DFT results

Formula; Symmetry; Theory; Result
Cu₂In₂HfSnO₈; Imm2; r²SCAN; "density 7.222 g/cm3; mean nearest-neighbour distance 2.044 Å; cell length a 6.139 Å; lattice constant b 6.395 Å; unit-cell edge length c 9.158 Å; average distance from Sn to its 4 nearest neighbors 2.036 Å"
ordered CdTe₀.₅Se₀.₅; P4/mmm; PBEsol; "density 7.223 g/cm3; mean nearest-neighbour distance 2.915 Å; average distance from Te to its 6 nearest neighbors 2.916 Å; average distance from Se to its 6 nearest neighbors 2.916 Å"